{"compound": "FrIn3", "space_group": "I-4m2", "method": "r²SCAN", "shortest In–In distance [Å]": 2.81, "nearest-neighbour Fr–In distance [Å]": 4.06, "shortest Fr–Fr distance [Å]": 4.17}
{"compound": "SmMn2Ge2", "space_group": "I4/mmm", "method": "r²SCAN", "nearest-neighbour Mn–Ge distance [Å]": 2.52, "nearest-neighbour Sm–Ge distance [Å]": 3.19}
{"compound": "Zn2OF2", "space_group": "Ibam", "method": "r²SCAN", "nearest-neighbour Zn–F distance [Å]": 1.93, "nearest-neighbour Zn–O distance [Å]": 1.96}
{"compound": "Sc6MgAg5", "space_group": "Immm", "method": "r²SCAN", "nearest-neighbour Sc–Ag distance [Å]": 2.89, "nearest-neighbour Sc–Mg distance [Å]": 3.02}
{"compound": "Hf3Ti3CoAs2", "space_group": "P-62m", "method": "r²SCAN", "nearest-neighbour Ti–Co distance [Å]": 2.44, "nearest-neighbour Ti–As distance [Å]": 2.76, "nearest-neighbour Hf–As distance [Å]": 2.77}
{"compound": "C18H12N2O6", "space_group": "P-1", "method": "r²SCAN+rVV10", "nearest-neighbour C–H distance [Å]": 1.08, "nearest-neighbour O–N distance [Å]": 1.23, "nearest-neighbour C–O distance [Å]": 1.36, "shortest C–C distance [Å]": 1.38}
{"compound": "MgPd6Au5", "space_group": "Immm", "method": "r²SCAN", "nearest-neighbour Pd–Au distance [Å]": 2.76, "nearest-neighbour Mg–Pd distance [Å]": 2.78}
{"compound": "Ca6Ag2In", "space_group": "Immm", "method": "r²SCAN", "shortest Ag–Ag distance [Å]": 2.83, "nearest-neighbour Ca–Ag distance [Å]": 3.03, "nearest-neighbour Ca–In distance [Å]": 3.35}
{"compound": "Ca3SF3", "space_group": "R-3", "method": "r²SCAN", "nearest-neighbour Ca–F distance [Å]": 2.35, "nearest-neighbour Ca–S distance [Å]": 2.81}
{"compound": "SrCuAu4Sn2", "space_group": "R-3m", "method": "r²SCAN", "nearest-neighbour Cu–Au distance [Å]": 2.70, "nearest-neighbour Au–Sn distance [Å]": 2.71, "nearest-neighbour Sr–Au distance [Å]": 3.34}
{"compound": "CsRb2LiO2", "space_group": "Pnnm", "method": "r²SCAN+rVV10", "nearest-neighbour Li–O distance [Å]": 1.76, "nearest-neighbour Rb–O distance [Å]": 2.79, "nearest-neighbour Cs–O distance [Å]": 3.25}
{"compound": "Sr4PbCeO8", "space_group": "P2/m", "method": "r²SCAN", "nearest-neighbour Pb–O distance [Å]": 2.12, "nearest-neighbour Ce–O distance [Å]": 2.19, "nearest-neighbour Sr–O distance [Å]": 2.51}
{"compound": "Sc2IrSi2", "space_group": "C2/m", "method": "r²SCAN", "nearest-neighbour Ir–Si distance [Å]": 2.36, "nearest-neighbour Sc–Si distance [Å]": 2.73}
{"compound": "FrMo2O6", "space_group": "Fd-3m", "method": "r²SCAN+U", "nearest-neighbour Mo–O distance [Å]": 1.93, "nearest-neighbour Fr–O distance [Å]": 3.27}
{"compound": "YCoGe2", "space_group": "Cmcm", "method": "r²SCAN", "nearest-neighbour Co–Ge distance [Å]": 2.24, "nearest-neighbour Y–Ge distance [Å]": 3.09}
{"compound": "Rb2Na4Co2O5", "space_group": "P42/mnm", "method": "r²SCAN+U", "nearest-neighbour Co–O distance [Å]": 1.81, "nearest-neighbour Na–O distance [Å]": 2.26, "nearest-neighbour Rb–O distance [Å]": 2.77}
{"compound": "Y6CuBi2", "space_group": "P-62m", "method": "r²SCAN+rVV10", "nearest-neighbour Y–Cu distance [Å]": 2.88, "nearest-neighbour Y–Bi distance [Å]": 3.26}
{"compound": "Mg30NiAlO32", "space_group": "P4/mmm", "method": "r²SCAN+U", "nearest-neighbour Al–O distance [Å]": 1.96, "nearest-neighbour Mg–O distance [Å]": 1.96, "nearest-neighbour Ni–O distance [Å]": 2.14}
{"compound": "Sr2(C2HO4)2(C2O4)·2H2O", "space_group": "P21/c", "method": "r²SCAN+rVV10", "nearest-neighbour H–O distance [Å]": 0.98, "nearest-neighbour C–O distance [Å]": 1.22, "nearest-neighbour Sr–O distance [Å]": 2.54}
{"compound": "RbAuUSe3", "space_group": "Cmcm", "method": "r²SCAN+rVV10", "nearest-neighbour Au–Se distance [Å]": 2.56, "nearest-neighbour U–Se distance [Å]": 2.86, "nearest-neighbour Rb–Se distance [Å]": 3.44}
{"compound": "Ti4Pd5Ag", "space_group": "P4/mmm", "method": "r²SCAN", "nearest-neighbour Ti–Pd distance [Å]": 2.69, "shortest Ag–Ag distance [Å]": 2.85}
{"compound": "LiAlTeSe", "space_group": "Cc", "method": "r²SCAN+rVV10", "nearest-neighbour Al–Se distance [Å]": 2.40, "nearest-neighbour Li–Se distance [Å]": 2.55, "nearest-neighbour Al–Te distance [Å]": 2.61}
{"compound": "RbZn13", "space_group": "Fm-3c", "method": "r²SCAN", "shortest Zn–Zn distance [Å]": 2.58, "nearest-neighbour Rb–Zn distance [Å]": 3.56}
{"compound": "K2U7O22", "space_group": "Pbam", "method": "r²SCAN", "nearest-neighbour U–O distance [Å]": 1.77, "nearest-neighbour K–O distance [Å]": 2.77}
{"compound": "InRh5S8", "space_group": "F-43m", "method": "r²SCAN", "nearest-neighbour Rh–S distance [Å]": 2.38, "nearest-neighbour In–S distance [Å]": 2.46}
{"compound": "La2Pt3Al9", "space_group": "C2/c", "method": "r²SCAN", "nearest-neighbour Pt–Al distance [Å]": 2.62, "nearest-neighbour La–Al distance [Å]": 3.07}
{"compound": "Y2IrGe2", "space_group": "P4/mbm", "method": "r²SCAN", "shortest Ge–Ge distance [Å]": 2.56, "nearest-neighbour Ir–Ge distance [Å]": 2.59, "nearest-neighbour Y–Ge distance [Å]": 2.85}
{"compound": "Y4Se7S", "space_group": "P1", "method": "r²SCAN", "shortest Se–Se distance [Å]": 2.49, "nearest-neighbour Y–S distance [Å]": 2.84, "nearest-neighbour Y–Se distance [Å]": 2.90}
{"compound": "Ba2FeSe3", "space_group": "Pnma", "method": "r²SCAN+rVV10", "nearest-neighbour Fe–Se distance [Å]": 2.45, "nearest-neighbour Ba–Se distance [Å]": 3.21}
{"compound": "C7H5Br2O2Re", "space_group": "P21/m", "method": "r²SCAN+rVV10", "nearest-neighbour H–C distance [Å]": 1.08, "nearest-neighbour C–O distance [Å]": 1.15, "nearest-neighbour Re–C distance [Å]": 1.91, "nearest-neighbour Re–Br distance [Å]": 2.60}
{"compound": "Sc2Pt3", "space_group": "Fdd2", "method": "r²SCAN", "nearest-neighbour Sc–Pt distance [Å]": 2.70}
{"compound": "PuVCl6", "space_group": "C2/m", "method": "r²SCAN+U+rVV10", "nearest-neighbour V–Cl distance [Å]": 2.42, "nearest-neighbour Pu–Cl distance [Å]": 2.66}